Simulation summary

When the reaction O-SiHCl2* + H2O2 → O-SiHCl(OOH)* + HCl (co-reactant's ligand exchange; following O-H* + SiHCl3 → O-SiHCl2* + HCl; the grafted Si is bonded to one O of the surface) on hydroxylated α-cristobalite SiO2(101) (single silanols, 4.9 OH/nm²) (1.63 nm² cell) is calculated with transition-state theory on HSE06-D3(BJ)//r²SCAN+rVV10 (remark: r2SCAN+rVV10 missed its lab check on barriers; a higher saddle may lie on the way), the log10 surface reaction rate constant (s⁻¹, from the adsorbed state, 300 °C) is 6.0 and the log10 surface reaction rate constant (s⁻¹, from the adsorbed state, 400 °C) is 6.7.